When the band of the scissor of CH2 bonded to C and Zn (one mode per cell) at the reacting site after the step Hf-O-H* + ZnEt2 → Hf-O-ZnEt* + C2H6 (earlier: HfCl4 binds at O-H and loses Cl as HCl, then H2O replaces the grafted group's Cl with OH, releasing HCl (three times)) on α-cristobalite SiO₂(101) with a single-silanol density of 4.9 nm⁻² (1.6 nm² supercell) is calculated with r²SCAN+rVV10 (remark: such values missed their lab check in r2SCAN+rVV10; the product may have lower forms), the harmonic wavenumber is 1442 cm-1.